formula & symmetry & case & theory & remark & result \\
\hline
CdZr3 & #221 & - & GGA-PBE & - & density of states within about 0.2 eV of the Fermi level 0.973 states/eV per atom; mean Fermi velocity 2.712 10⁵ m/s; Drude plasma energy (mean over directions) 3.230 eV; resistivity times mean free path, ρλ (mean over directions) 17.84 10⁻¹⁶ Ω m² \\
Sn2Cd2Se3Te & P4/mmm & - & DFT-LDA & - & density of states within about 0.2 eV of the Fermi level 0.185 states/eV per atom \\
cubic lanthanum titanium trioxide & #221 & biaxially strained by +2.4% in the (001) plane, cell otherwise fixed & r²SCAN & - & density of states within about 0.2 eV of the Fermi level 0.439 states/eV per atom; energy relative to the unstrained cell 17.69 meV/atom; mean in-plane stress, positive in tension 9.571 GPa \\
InH2F & #123 & biaxially strained by -1.5% in the (001) plane, cell otherwise fixed & GGA-PBEsol & - & density of states within about 0.2 eV of the Fermi level 0.066 states/eV per atom; energy relative to the unstrained cell 2.888 meV/atom; mean in-plane stress, positive in tension -2.092 GPa \\
hafnium disilicide & #191 & - & GGA-PBEsol & - & density of states within about 0.2 eV of the Fermi level 0.540 states/eV per atom; mean Fermi velocity 7.165 10⁵ m/s; energy relative to the Fddd structure 376.4 meV/atom \\
ordered HgS0.5Se0.25Te0.25 & #47 & - & PBEsol+SOC & - & density of states within about 0.2 eV of the Fermi level 0.449 states/eV per atom \\
Zn2Ta & #65 & uniaxially strained by -0.8% along [001] & GGA-PBEsol & - & density of states within about 0.2 eV of the Fermi level 0.295 states/eV per atom; energy relative to the unstrained cell 0.530 meV/atom; uniaxial stress, positive in tension -0.940 GPa \\
MoPt2 & Immm & +2.4% biaxial strain in the (001) plane, other dimensions held & GGA-PBE & - & density of states within about 0.2 eV of the Fermi level 0.700 states/eV per atom; mean Fermi velocity 4.744 10⁵ m/s; energy relative to the unstrained cell 33.04 meV/atom; mean in-plane stress, positive in tension 13.55 GPa \\
Cu5Ag2Mn3 & #123 & keeping the Mn3Ag2Zn5 lattice & GGA-PBEsol & - & density of states within about 0.2 eV of the Fermi level 0.622 states/eV per atom; spin polarisation near the Fermi level -55.73 %; largest spin moment on one atom 3.375 μB \\
cubic vanadium monocarbide & - & biaxially strained by +2% in the (001) plane, cell otherwise fixed & SCAN & - & density of states within about 0.2 eV of the Fermi level 0.574 states/eV per atom; mean Fermi velocity 4.672 10⁵ m/s; energy relative to the unstrained cell 18.46 meV/atom; mean in-plane stress, positive in tension 14.94 GPa \\
PbGe4 & #119 & - & DFT-LDA & doubtful & density of states within about 0.2 eV of the Fermi level 0.125 states/eV per atom \\
CuZrSiAs & #129 & -2% isotropic strain within the (001) plane & r²SCAN & - & density of states within about 0.2 eV of the Fermi level 0.165 states/eV per atom; energy relative to the unstrained cell 10.95 meV/atom; mean in-plane stress, positive in tension -5.497 GPa \\
vanadium ditelluride & - & 2D sheet, keeping the TaTe2 lattice & DFT-LDA & doubtful & density of states within about 0.2 eV of the Fermi level 0.649 states/eV per atom; spin polarisation near the Fermi level 3.87 % \\
LaB6 & Pm-3m & - & r²SCAN & - & density of states within about 0.2 eV of the Fermi level 0.123 states/eV per atom \\
tungsten disilicide & #225 & - & GGA-PBEsol & - & density of states within about 0.2 eV of the Fermi level 0.784 states/eV per atom; mean Fermi velocity 4.841 10⁵ m/s; energy relative to the P6222 structure 857.0 meV/atom \\
PbSiGe2 & P3m1 & - & LAK & - & density of states within about 0.2 eV of the Fermi level 0.151 states/eV per atom; mean Fermi velocity 3.988 10⁵ m/s \\
TiRbSSe & #25 & - & GGA-PBE & - & density of states within about 0.2 eV of the Fermi level 0.574 states/eV per atom; mean Fermi velocity 1.262 10⁵ m/s; spin polarisation near the Fermi level 94.09 %; largest spin moment on one atom 1.183 μB \\
Cu3Al & #25 & - & WC & - & density of states within about 0.2 eV of the Fermi level 0.281 states/eV per atom \\
SnBaS3 & #156 & - & GGA-PBEsol & doubtful & density of states within about 0.2 eV of the Fermi level 0.269 states/eV per atom \\
Ge2InGaTe5 & P3m1 & - & revTPSS & - & density of states within about 0.2 eV of the Fermi level 0.321 states/eV per atom \\
Ti2FeS3Se & #8 & - & LAK & - & density of states within about 0.2 eV of the Fermi level 0.517 states/eV per atom \\
CuInTe2 & C2/m & -1% biaxial strain in the (100) plane & LDA (VWN) & - & density of states within about 0.2 eV of the Fermi level 0.650 states/eV per atom; mean Fermi velocity 5.888 10⁵ m/s \\
PdBi & #194 & uniaxially strained by +0.8% along [1-100] & PW91 & - & density of states within about 0.2 eV of the Fermi level 0.498 states/eV per atom; mean Fermi velocity 8.455 10⁵ m/s; energy relative to the unstrained cell 0.158 meV/atom; uniaxial stress, positive in tension 0.276 GPa \\
SnCdSe2 & #99 & keeping the CdSnS2 lattice & rev-vdW-DF2 & - & density of states within about 0.2 eV of the Fermi level 0.333 states/eV per atom \\